DFT results

| formula | case | method | remark | NQCC C_Q for ¹⁷O [MHz] |
|---|---|---|---|---|
| InGaZnO₄ in the amorphous state | O atom (bonded to 1 In, 2 Ga and 1 Zn; 2.72 Å from the defect) at an O vacancy holding one H (charge +1; as H on metal; the missing O was bonded to 2 Ga and 1 Zn; nearest metals Zn at 2.2 Å, Ga at 2.2 Å, Ga at 2.4 Å, Zn at 2.8 Å and Ga at 3.2 Å) | LAK on r2SCAN geometries | such values missed their lab check; a learned potential made the glass | 2.89 |